Computed values

We ran r2SCAN+rVV10 on the SiO2(110) [I-42d]/CdF2(111) [Fm-3m] interface and found that its ideal work of separation (W_sep) is 0.68 J/m² and its interface dipole Δ is 0.82 eV. We ran r2SCAN+rVV10 with HSE06 band edges on the oxygen vacancy in Ba2OSe (Pmn2_1) (remark: further charges may be stable) and found that its trap depth E_c − E_t (+/0) is 0.42 eV. We ran r2SCAN+SOC on KCrZrS4 (Pm) and found that its Cr orbital moment for magnetization along [103] is -0.016 Bohr magnetons and its μ_orb of Cr (spins ∥ b) is -0.015 Bohr magnetons. When Cu2HfSe3 (C2/m) is calculated with r2SCAN+SOC (remark: The undoped crystal's own electrons and holes change the coefficient by 10 μV/K or more up to 10¹⁸ per cm³ at 600 K and up to 10¹⁹ at 900 K, and the second set's often at heavier doping and lower temperature too. Those values, of which some even have their sign reversed, hang on the gap, and on giving electrons and holes the same relaxation time. r2SCAN usually makes a gap too narrow), the S (undoped, 300 K) is -55 μV/K. We ran DFT-r2SCAN on BaAuSi (P-6m2) and found that its VLT (10 nm film) is 38 %. We ran r2SCAN+rVV10 with HSE06 band edges on a manganese-on-indium substitution in zinc blende InAs (F-43m) (defect formation energy minimized over growth conditions) and found that its defect formation energy at mid-gap is 0.99 eV. When NiPd14Pt (Amm2) is calculated with r2SCAN+SOC, the μ_orb of Pt (spins ∥ c) is 0.178 Bohr magnetons and the Pt orbital magnetic moment (spin quantization axis along a) is 0.169 Bohr magnetons. When MgTi2O5 (Cmc21) is calculated with DFT-r2SCAN, the effective mass of the electron polaron is 8.3 mₑ and the polaron mass for holes is 7.6 mₑ. When Sr8AuZn2 (P-1) is calculated with DFT-r2SCAN, the Au-site V_zz is 9.33 ×10²¹ V/m², the η_Q(Au) is 0.77, the modulus of the gold nuclear quadrupole coupling e²Qq/h is 123 MHz, the highest NQR transition frequency for Au is 67.4 MHz, the Zn-site V_zz is 1.42 ×10²¹ V/m² and the η_Q(Zn) is 0.83. When CaRhIrP2 (C2/m) is calculated with DFT-r2SCAN, the η_Q(Rh) is 0.27. We ran r2SCAN+SOC on electrons in TaPtTe5 (Cmcm) (remark: The undoped crystal's own electrons and holes change the coefficient by 10 μV/K or more up to 10²⁰ per cm³ at 300 K, up to 10²⁰ at 600 K and up to 10²¹ at 900 K, and the second set's often at heavier doping and lower temperature too. Those values, of which some even have their sign reversed, hang on the overlap, and on giving electrons and holes the same relaxation time. r2SCAN can close a real gap) and found that its Seebeck coefficient (1e+18 cm⁻³ doping, 600 K) is 6 μV/K, its Seebeck coefficient (1e+19 cm⁻³ doping, 600 K) is 6 μV/K, its Seebeck coefficient (1e+20 cm⁻³ doping, 600 K) is 6 μV/K and its Seebeck coefficient (1e+21 cm⁻³ doping, 600 K) is 8 μV/K. We ran DFT-r2SCAN on BiMnS2Cl (Pnma) and found that its Curie-Weiss temperature θ_CW is -111 K.